DFT results

## Si2GeSn [R3m], -0.5% uniaxial strain along [11-20]
DFT (PBE) results
volume: 24.7 Å³/atom